r²SCAN+D3(BJ) gives InGa3Se3S (P3m1) ((0001) in-plane biaxial strain of -1%) a (0001) out-of-plane strain of 0.603 %.